First-principles data

| Formula | Space group | Functional | Result |
|---|---|---|---|
| monoclinic Ba₂Pd₂Ag | No. 15 | r2SCAN | electrons per atom (filled shells, Ba 5p) 6.0; band centre from the Fermi level (filled shells, Ba 5p) -14.13 eV; electrons per atom (filled shells, Pd 4d) 9.6; band centre from the Fermi level (filled shells, Pd 4d) -2.70 eV; electrons per atom (filled shells, Ag 4d) 9.9; band centre from the Fermi level (filled shells, Ag 4d) -4.96 eV |
| tetragonal Y₅NiZn₄ | No. 123 | r2SCAN | mean interband ε2 from 800 to 2500 nm 24 |
| rhombohedral KLi₆ZrO₆ | No. 166 | r2SCAN | width of hyperbolic range 0.10 eV; mean interband ε2 from 800 to 2500 nm 3.2 |
| orthorhombic NiPd | No. 63 | r2SCAN | width of hyperbolic range 0.00 eV; mean interband ε2 from 800 to 2500 nm 51 |